Calculated properties

When 3C-SiC (F-43m) with Ti on 3.12% of the C sites (1.5×10²¹ cm⁻³) (periodic array of neutral dopants, at the undoped r2SCAN lattice, site symmetry 3m, no spin-orbit coupling) is calculated with LAK on r²SCAN geometries (remark: not checked against measurements), the theoretical mean energy of the second-lowest Ti d level in the gap (above the valence band edge) is 2.03 eV, the theoretical bottom of the second-lowest Ti d level in the gap (above the valence band edge) is 1.66 eV, the theoretical top of the second-lowest Ti d level in the gap (above the valence band edge) is 2.15 eV, the filling of the second-lowest Ti d level in the gap is 100 % and the share on Ti of the second-lowest Ti d level in the gap is 44 %.